Computed values

compound, space group, functional, volume [Å³ per atom]
TiAl, Pmma, optB88-vdW, 16